Simulation summary

formula & system & theory & remark & result \\
\hline
amorphous In-Ga-Zn oxide (In:Ga:Zn = 1:1:4) & O atom (neighbours Ga at 1.94 Å (which has 3 O), Zn at 1.98 Å (4 O), Ga at 2.08 Å (5 O), In at 2.22 Å (5 O); 2.76 Å from the defect) at an O vacancy (charge +1; the missing O was bonded to 1 Ga and 3 Zn; nearest metals Ga at 1.7 Å, Zn at 1.7 Å, Zn at 2.2 Å, Zn at 2.6 Å and Zn at 2.9 Å) & HSE06 on r2SCAN geometries & a learned potential made the glass; this form is never the stable one in HSE06 & net s spin on the atom (in its PAW sphere) 0.003 electrons; net p spin on the atom (in its PAW sphere) 0.048 electrons \\
amorphous SiO2 with a surface OH concentration of 4.1 × 10¹⁴ cm⁻² & etch step (*O)3SiF + H(g) → (*O)2SiF• + *OH (H• breaking the Si-O back bond, from the O side), at a site where one Si atom starts bonded to F at 1.58, O at 1.60, O at 1.61, O at 1.63 Å, 1.45 nm² cell & transition-state theory on r2SCAN+rVV10 & this method missed its lab check on barriers; one patch of a glass that a learned potential made; one site of one small amorphous model; semilocal DFT tends to lower or remove radicals' barriers; the reference surface relaxed to a lower form; the surface is metastable, as it has a lower form & log10 of the rate of crossing the barrier in s⁻¹ (from the gas at 1 Torr, per free site, 25 °C) -17.5; log10 of the rate of crossing the barrier in s⁻¹ (from the gas at 1 Torr, per free site, 250 °C) -7.7; log10 of the rate of crossing the barrier in s⁻¹ (from the gas at 1 Torr, per free site, 600 °C) -2.4 \\